Calculated properties

When Bi5Fe2O12 (bismuth iron oxide) (C2/m) is calculated with r2SCAN+U, the density is 8.65 g/cm³ and the states at Fermi level is 0.27 per eV per atom.
When Sn3Te2Se (P-3m1) is calculated with r2SCAN+rVV10, the density is 6.39 g/cm³, the energy above competing phases is 19 meV/atom, the cohesive energy is 3.35 eV/atom and the states at Fermi level is 0.01 per eV per atom.
When the Hf-Nb-Tc compound Hf2NbTc3 (P4/mmm) is calculated with DFT (r2SCAN), the density is 12.33 g/cm³, the energy above competing phases is 0 meV/atom, the cohesive energy is 6.85 eV/atom and the states at Fermi level is 0.81 per eV per atom.
When the Mn-Co compound Mn5Co3 (Cmmm) is calculated with DFT (r2SCAN), the density is 7.65 g/cm³, the energy above competing phases is 53 meV/atom, the cohesive energy is 3.94 eV/atom and the states at Fermi level is 0.25 per eV per atom.